We ran LAK on r2SCAN geometries on an H atom (neighbours Ga at 1.70 Å (which has 4 O), Zn at 1.87 Å (4 O); nearest O at 2.30 and 2.39 Å) at interstitial H (charge -1; as H on metal; nearest metals Ga at 1.7 Å, Zn at 1.9 Å, Ga at 2.4 Å, Ga at 2.6 Å and Ga at 3.2 Å) in InGaZnO$_4$ (amorphous, quench rate = 3 K/ps) (remark: such values missed their lab check, which had only other elements; a learned potential made the glass; usually not the lowest form at this charge) and found that its ²H quadrupole coupling constant C_Q is 0.042 MHz and its electric field gradient asymmetry parameter is 0.68.